{"compound": "the reaction Al(CH3CH(CH2)CH3)3* + NiCl2* → Al(CH3CH(CH2)CH3)3Cl* + NiCl* on Al-terminated Ni2Al3(10-11)", "method": "optB88-vdW//rev-vdW-DF2", "remark": "this method puts whole depositions too far uphill", "ΔE_rxn (species adsorbed separately) [eV]": -0.16}
{"compound": "otherwise clean Ge(001)-2×1, strained by +1.5% in its plane", "system": "reaction GeH3* → GeH2* + H* (decomposition of an adsorbed fragment; the group's H moves to a surface Ge atom that is two bonds from its site, and its Ge atom bonds to a surface Ge atom that is two bonds from its site) at the two atoms of one dimer (Ge-GeH3 and Ge-H), 2.64 nm² cell", "method": "r²SCAN+rVV10", "remark": "not checked against measurements", "reaction energy for forming the product at the most favorable site found [eV]": -0.37}
{"compound": "elementary step cyclo[CCH2CH2CHCHCH2CHCH]* + O* -> cyclo[CCH2CH2CHCCH2CHCH]* + OH* on the Rh(100) surface", "method": "r²SCAN+rVV10//rev-vdW-DF2", "remark": "not checked against measurements", "ΔE_rxn (species adsorbed separately) [eV]": -0.26}